Simulation summary

monoclinic Na4GaI5 (C2/m, No. 12)
functional: GGA-PBEsol
volume: 33 Å³/atom